Calculated properties

LiAgAl2S4 in I-4, tetragonal
functional: GGA-PBEsol
second-order elastic constant C33: 74.45 GPa
second-order elastic constant C44: 30.78 GPa
Poisson's ratio νH in the Hill approximation: 0.334
longitudinal wave velocity of the polycrystalline aggregate: 5.362 km s⁻¹
transverse sound velocity vt of the polycrystalline aggregate: 2.678 km s⁻¹
Debye temperature from elastic wave velocities: 329.0 K

NaH3ZnO3 in P42bc, tetragonal
functional: PET-OMAD-S (machine-learned potential)
V/N: 9.5 Å³/atom

BaZnP, (010) film, about 12 Å thick (on the ordered crystal's own axes), with Hg for the outermost Zn
functional: HSEsol
ionization potential (IP): 3.68 eV

LaIr2Al3(110) in Cmcm, orthorhombic, 18.5 Å film
functional: HSE
remark: doubtful: it includes the strain energy of another functional's geometry
surface formation energy: 1.67 J/m^2

ordered Hf1.5Ti0.5BiP(11-20) in P3m1, trigonal, 9.4 Å film
functional: LDA
electronic DOS in a window of about ±0.2 eV centered on the Fermi energy: 0.483 states/eV per atom

LaRhSiN(100) in P4/nmm, tetragonal, 4.0 Å film
functional: r²SCAN
surface formation energy: 1.46 J/m^2

PtAu2(11-20) in P-3m1, trigonal, 5.7 Å film
functional: vdW-DF2
vacuum work function: 5.14 eV

Fe2Si (diiron silicide) in P-3m1, trigonal, Si-site Be, 1 in 12
functional: GGA-PBEsol
cell parameter a: 3.873 Å
lattice parameter c: 4.758 Å
mean distance between the dopant and its 8 nearest neighbours: 2.372 Å
volume change per atom: -0.880 %